Formula, Space group, Case, Functional, Remark, Result
polar orthorhombic (Pca21) Hf0.5Zr0.5O2 with Mg on 6.25% of the cation sites and W on 6.25% of the cation sites, -, "stress-free, one quasi-random Hf14Zr14Mg2W2O64 cell", r2SCAN+rVV10, not checked against measurements, unit-cell parameter a 5.241 angstrom; b-axis lattice parameter 5.015 angstrom; c-axis length 5.050 angstrom
alpha-cristobalite SiO2 (101) surface carrying 4.9 × 10¹⁴ single silanols/cm², -, "band of the symmetric Mo-Cl stretch of Cl bonded to Mo (mixed with the Mo-S stretch of SH bonded to Mo; one mode per cell) at the reacting site after the step O-MoCl4* + H2S → O-MoCl3(SH)* + HCl (earlier: MoCl5 binds at O-H and loses Cl as HCl), in-plane cell area of 1.6 nm²", PBEsol, the product may have lower forms, bond length averaged over the stretching bonds 2.255 angstrom
Al-terminated D0₂₃-ZrAl3(110) with adsorbed Al(N(CH3)2)3F, -, -, optB88-vdW//rev-vdW-DF2, the same calculation in rev-vdW-DF2 missed its lab check, "reaction energy of formation from solid aluminum and the gases CH4, NH3, HF and H2 -0.15 eV"
Cu3Sn, Pmmn, "D0a, cell axes b < c < a, (010) plane sheared toward [001], stress-free in all other components", PBEsol, not checked against measurements, γ_eng at τ_peak 12.2 %
the reaction HCOOH* → HCOO* + H* on Mo(321) precovered with 3.0 (CH3)3CN per nm², -, 1.67 nm² cell, rev-vdW-DF2, this method missed its lab check on clean surfaces' barriers; the layer has a lower arrangement that the search missed; counts from the reactant's rearranged layer; the search may have missed a lower arrangement of the layer; the clean surface's cell may differ in width, "transition-state energy relative to that on the clean surface, both referenced to the gas phase 0.18 eV"
"InAlP2:Ge (space group P-4m2) with Ge substituting 6.25% of P, [Ge_P] = 1.4×10²¹ cm⁻³", -, "chemically ordered alloy, periodic neutral impurities, r2SCAN lattice of the undoped host, spin-orbit coupling neglected", TASK on r2SCAN geometries, not checked against measurements; its carriers are neither clearly free nor bound, "separation above the conduction band edge of the valley at 0.21 of the way from Γ to Z, undoped host 0.113 eV; change upon doping in the energy offset from the CBM of the conduction valley at fractional position 0.21 on the path from Γ to Z 0.007 eV; energy of the conduction valley at R relative to the band edge in the undoped host 0.117 eV; change on doping of the conduction-band valley energy at R relative to EC 0.022 eV"
"oxidation of the Si-Ge bond of SiH2(OH)-GeH3, a molecular model of SiGe, by CH₃C(O)OOH with HF in aqueous solution", -, "3 more explicit waters, c(etchant) = 1 mol/L, etchant preassembled, oxidation in multiple steps", r2SCAN-D4/SMD//B3LYP-D4, this method missed its lab check, "relative Gibbs energy of the post-reaction complex (25 °C, separated reactants as zero) -436.9 kJ mol⁻¹"
"Si(110), with one H on each top Si atom", -, "ordered monolayer of the alkyne C10H18 (Si-H* + R-C≡CH → Si-CH=CHR*, R = octyl), 4.79 molecules per nm², 2 per cell", rev-vdW-DF2, this kind of calculation missed its lab check; such tilts were far too large, average tail tilt angle from the surface normal 28.5 degrees
reaction Ni(iPr-amd)2(g) + 3 Al(N(CH3)2)3(g) → NiAl3(s) + HiPr-amd(g) + CH3CHCH2(g) + 9 CH3NCH2(g) + CH3CCH(g) + CH3CN(g) + 9/2 H2(g) + NH3(g), -, "HiPr-amd: N,N'-diisopropylacetamidine, iPr-amd: N,N'-diisopropylacetamidinate", optB88-vdW//rev-vdW-DF2, "this method missed its lab check, putting depositions too far uphill", "electronic energy change of the reaction, ΔE 14.65 eV; reaction free energy at 200 °C with each gas at 1 bar 1.83 eV; reaction free energy at 300 °C with each gas at 1 bar -0.44 eV; reaction free energy at 400 °C with each gas at 1 bar -2.72 eV"
amorphous In-Ga-Zn oxide (In:Ga:Zn = 1:3:2), -, O atom (of those within 4 Å) whose 1s level changes most at an O vacancy (charge +2), r2SCAN with a full core hole, such values missed their lab check; a learned potential made the glass; some sites include a lasting rearrangement of the glass, "shift of the intensity-weighted mean energy of the oxygen K-edge absorption from the same atom's defect-free value, averaged across the 5 sites where the absorber is bound to 1 In and 2 Ga -0.02 eV; averaged shift in the mean absorption energy of the O K edge relative to the same atom without the defect, 6 sites bonded to 1 In, 2 Ga and 1 Zn -0.21 eV; averaged shift in the mean absorption energy of the O K edge relative to the same atom without the defect, 3 sites bonded to 1 In, 1 Ga and 1 Zn -0.03 eV; averaged shift in the mean absorption energy of the O K edge relative to the same atom without the defect, 3 sites bonded to 1 In, 1 Ga and 2 Zn -0.06 eV"
zinc-blende GaAs, F-43m, "Ga on As's site next to Te on As's site, charge 0, spin 1/2, about Cs symmetry, nucleus: Ga with 1 Ga at 2.39 Å, 2 As at 2.44 Å and 1 Te at 2.77 Å, 2.39 Å from the atom with the most spin", HSE06, -, local spin population from Voronoi analysis 0.045 electrons; s contribution to the site's PAW-sphere spin magnetisation 0.014 electrons; p contribution to the site's PAW-sphere spin magnetisation 0.022 electrons; Nd↑ − Nd↓ in the atom's PAW sphere 0.004 electrons
LaCl3(10-10), -, "reaction La* + Cl* + iPrOH(g) → La(OiPr)* + HCl(g) at a top La atom (originally bonded to 8 Cl), 1.96 nm² cell", RPBE//r2SCAN+rVV10, not checked against measurements, ΔE_uptake of the ligand 0.79 eV
monoclinic hafnia, P21/c, "complex of substitutional barium on the hafnium site and substitutional tantalum on the hafnium site, spin magnetic moments of 1 and 2 μB in charge states -2 and -3, respectively", r2SCAN, the spin is unsure; the pair isn't bound at some charges; one charge would lose its carrier to a band, configuration coordinate displacement ΔQ for the -2/-3 transition 1.73 amu^½ Å; ΔR_max between charge states -2 and -3 0.09 angstrom
"AlN (wurtzite), Y content 8.33% of cation sites", -, "(0001) thin film, in-plane biaxial strain -3%, one Al44Y4N48 quasirandom supercell, homogeneous ferroelectric switching along the path through the planar h-BN-like configuration", r2SCAN+rVV10, not checked against measurements; the band's highest image may be no saddle, ΔEsw (switching barrier) 630.4 meV per formula unit
Ir (iridium), Fm-3m, "randomly placed Mo atoms on Ir sites, N_defects/N_sites = 5.8/100", PBEsol, -, N(EF) 0.86 states/(eV atom)
amorphous In-Ga-Zn oxide (In:Ga:Zn = 3:1:1), -, "O atom (bonded to 3 In; 2.95 Å from the defect) at an O vacancy (charge 0; the missing O was bonded to 3 In; nearest metals In at 1.7 Å, In at 1.9 Å, In at 2.0 Å, In at 3.6 Å and Zn at 3.7 Å)", HSE06 on r2SCAN geometries, such values missed their lab check; a learned potential made the glass, nuclear quadrupole coupling constant C_Q of ¹⁷O 3.71 MHz
V_Si-H complex near the interface of SiO2 on polar 4H-SiC faces, -, "distance from interface 1 0.7 Å, within 4H-SiC, (0001) Si-face in contact with SiO2", r2SCAN, one site in one model; the defect moves or rebonds away from this site; includes a wider rearrangement of the stack; the passivant doesn't stay bonded at the defect; its depth differs with its charge; not checked against measurements, "binding energy of H (positive for bound) referenced to the H interstitial 7.0 Å deep in 4H-SiC, EF at the valence-band maximum of 4H-SiC 1.19 eV"
ordered Mg0.5Zn0.5Se, P-4m2, "nitrogen interstitial, ordered phase of the alloy", r2SCAN+rVV10, -, dNN(N–Se) at q = +1 1.73 angstrom; dNN(N–Se) at q = 0 1.83 angstrom; dNN(N–Zn) at q = -1 1.93 angstrom
H3O⁺-assisted cleavage of the Si–O bond by HF in water for the SiF3-OSiF3 cluster model of SiO2, -, "extra explicit H2O: 3, etchant: 1 mol/L, preassociated, mechanism: associative", LC-ωPBE-D3(BJ)/SMD//B3LYP-D4, this method missed its lab check, "relative Gibbs energy of the post-reaction complex (25 °C, separated reactants as zero) 27.9 kJ mol⁻¹"
a-Ga-Zn-O (cation ratio Ga:Zn = 2:1), -, metal atom (of those within 4 Å) whose 1s level changes most at an O vacancy (charge +2), r2SCAN ΔSCF, not checked against measurements; a learned potential made the glass; some sites include a lasting rearrangement of the glass, "intersite spread in the chemical shift of the Ga 2p photoelectron binding energy (1σ, restricted to the 22 sites where that atom is Ga) 0.32 eV; intersite spread in the chemical shift of the Zn 2p photoelectron binding energy (1σ, restricted to the 12 sites where that atom is Zn) 0.41 eV"
clean gold (111) surface, -, "ordered monolayer of the alkyne C8H6 (R-C≡CH → RCC* + ½ H2, R = phenyl)", BEEF-vdW on rev-vdW-DF2 geometries, "not checked against measurements; without the herringbone reconstruction; a small difference, which magnifies errors", "ΔE per added molecule (3.43 → 3.92 molecules/nm², ΔE < 0 favorable) 0.6 eV; ΔE per added molecule (3.92 → 4.58 molecules/nm², ΔE < 0 favorable) 0.0 eV"
gas-phase dissociative ionization e⁻ + GeCl2(OEt) → GeCl(OEt) + Cl⁺ + 2 e⁻, -, -, CCSD(T)//ωB97X-D3(BJ), not checked against measurements, thermochemical onset at 0 K 14.68 eV
bare CoSi2(111) slab whose topmost trilayer is Si–Co–Si, -, "surface Si atom (bonded to 3 Co and 3 Si, and to Ta of the adsorbate; level with the adsorbate-free surface's top heavy atom) beside intact adsorbed TaF5, surface coverage 0.91 nm⁻²", PBEsol ΔSCF on r2SCAN+rVV10 geometries, "its lab check passed, but had no case like this; partly dissociated, with a bond stretched by over 18%", "EB(Si 2p3/2) (EF = 0, calibrated to one experimental line) 98.92 eV; Si 2p3/2 core-level shift with respect to the substrate line -0.66 eV"
O-site F dopant in amorphous InGaZnO (In/Ga/Zn = 2/1/1), -, averaged across sites, HSE06 (relaxed in HSE06), a learned potential made the glass; not checked against measurements; a lower hop is often missed; one hop doesn't show how mobile it is, "lowest barrier to a single site-to-site hop of F, q = +1 1.86 eV"
a single Mn adatom on Cu(110) under 1.5% of biaxial compression, -, -, transition-state theory on PBEsol with r2SCAN+rVV10's prefactor, not checked against measurements, single-path hopping rate in the most favorable direction at 25 °C 2.2e+09 s⁻¹; single-path hopping rate in the most favorable direction at 100 °C 8.5e+09 s⁻¹; single-path hopping rate in the most favorable direction at 250 °C 4e+10 s⁻¹; single-path hopping rate in the most favorable direction at 400 °C 9.6e+10 s⁻¹
Ge(111) with a full monolayer of H in on-top sites, -, "band of the antisymmetric C-H stretch of CH3 bonded to Si (6 modes per cell) at the reacting site after the step Ge-H* + SiMe3(NMe2) → Ge-SiMe3* + HNMe2, in-plane cell area of 1.2 nm²", rev-vdW-DF2, not checked against measurements; the product may have lower forms, IR intensity per cell with the field normal to the surface 13 km/mol
a-InGaZnO4 model prepared by cooling at 3 K/ps, -, "O atom (neighbours Ga at 1.85 Å (which has 4 O), Ga at 1.88 Å (4 O), Ga at 1.89 Å (4 O)), melt-quench model no. 5, without defects, 1 eV smearing, energy calibration from the experimental ZnO peak position", LAK with a full core hole on r2SCAN geometries, such values missed their lab check; a learned potential made the glass, O K-edge XANES onset energy at σ = 0.25 Mb 533.08 eV; spectral centroid Ec of the oxygen K-edge absorption in the range 528 to 548 eV 538.83 eV; position of the 1st of 2 absorption peaks at the O K edge 534.8 eV; absorption peak position E_peak at the O K edge (peak 2 of 2) 538.1 eV
amorphous In-Ga-Zn-O (In:Ga:Zn = 3:1:2), -, "Ga atom (bonded to 4 O; 3.27 Å from the defect) at two interstitial H from a split H2 (charge 0; as one H on metal and a hydroxyl; the metals nearest to either H are Zn at 1.6 Å, Zn at 1.9 Å, Ga at 2.3 Å, Zn at 2.5 Å and In at 2.7 Å)", r2SCAN, such values missed their lab check; a learned potential made the glass; includes a lasting rearrangement of the glass, NQCC C_Q for Ga-71 16.9 MHz; electric-field-gradient (EFG) asymmetry η 0.58
"OH-terminated 4H-SiC(0001), one OH per outermost Si atom", -, "ordered monolayer of the aminosilane C10H16F9NSi (O-H* + R-SiMe2(NMe2) → O-SiMe2R* + HNMe2, R = 1H,1H,2H,2H-perfluorohexyl)", BEEF-vdW on rev-vdW-DF2 geometries, this kind of calculation missed its lab check; on the hexagonally stacked one of this polytype's two terraces, "packing density with the lowest energy per molecule among 2.04, 2.44 and 3.05 2.04 molecules/nm²"
"short-circuited Au/o-ZrO2/Au heterostructure (polar Pca2_1 phase, all layers (111)-oriented)", -, "single-domain slab with 6 cation planes, fcc gold strained to fit it, atomically abrupt interfaces, polarization measured from the cubic fluorite structure", RPBE on r2SCAN+rVV10 geometries, the same calculation in r2SCAN+rVV10 missed its lab check; the electrode is strained by up to 6.8%; an electrode reconstructed; includes any change in the interface's bonding, change in electron barrier height on polarisation reversal (pointing away from the electrode minus towards it) 0.29 eV
Ge-O bond scission by aqueous OH⁻ in GeF3-OSi(OH)3 (a model cluster for Ge silicate), -, "3 additional explicit H₂O, etchant at 1 mol L⁻¹, associative reaction path", ωB97M-V/C-PCM//B3LYP-D4, this method missed its lab check, "Gibbs energy of activation at 25 °C taken as the largest increase from the reactants or any preceding minimum 45.9 kJ mol⁻¹; log₁₀(k_TST/s⁻¹) per bond (25 °C, [etchant] = 1 M) 4.8"
wurtzite AlN, P63mc, "O on N's site next to Sc on Al's site, in its lowest form at each charge", HSE06, not checked against measurements, "V_rel (q = 0) 7.6 Å3; rate of change of formation energy with (001) in-plane biaxial tensile strain at charge 0 -172 meV/%; dE_f/dε for uniaxial stress ∥ [100] (ε > 0 in tension, q = 0, min. over orientations) -68 meV/%; maximum ∂E_form/∂ε over orientations, uniaxial tension along [100] with lateral relaxation, charge state 0 -53 meV/%"